Calculated properties

OsNpCsO<sub>6</sub> (Imma), Os-189 Mossbauer data by r2SCAN → quadrupole coupling (Os) -12.41 mm/s, field gradient Vzz (Os) -17.4 ×10²¹ V/m², field gradient's asymmetry (Os) 0.17